Calculated properties

## amorphous 63HfO₂-30SiO₂-7ZrO₂ (mol%)
r²SCAN results
remark: a learned potential made the glass
static relative permittivity: 13.202

## amorphous 68.2SiO₂-17.6Nb₂O₅-8.2ZrO₂-5.9TiO₂ (mol%)
r²SCAN results
remark: a learned potential made the glass
static relative permittivity: 8.191

## a-Hf₀.₃₇Si₀.₃₇Zr₀.₂₆O₁.₈₂₅N₀.₁₁₇
r²SCAN results
remark: a learned potential made the glass
static relative permittivity: 13.975

## amorphous 43.1Al₂O₃-19.5La₂O₃-27.6ZrO₂-9.8SiO₂ (mol%)
r²SCAN results
remark: a learned potential made the glass
static relative permittivity: 15.127

## a-B₅₄C₃₃N₁₃ (density 2.160 g/cm³)
r²SCAN results
remark: a learned potential made the glass
static relative permittivity: 11.541

## a-Al₀.₂₉Hf₀.₂₇Sr₀.₂₇Si₀.₁₇O₁.₁₇₂N₀.₂₇₅
r²SCAN results
remark: a learned potential made the glass
static relative permittivity: 12.261

## amorphous 65.5HfO₂-14.9Al₂O₃-19.5TiO₂ (mol%)
r²SCAN results
remark: a learned potential made the glass
static relative permittivity: 18.789

## amorphous 37Al₂O₃-39.1SiO₂-15.9HfO₂-8Ta₂O₅ (mol%)
r²SCAN results
remark: a learned potential made the glass
static relative permittivity: 8.133